Q: What does transition-state theory on optB88-vdW//r2SCAN+rVV10 give for Si3H8 adsorbed on methylated amorphous SiO2 (a model of SiOCH), with 2.8 Si-CH3 and 1.4 OH per nm² (1.45 nm² cell, gas at 10 Pa) (remark: not checked against measurements; one patch of a glass that a learned potential made; the slab may have a lower form)?
A: The log10 θeq of the intact molecule at 250 °C, neglecting reactions is -6.5.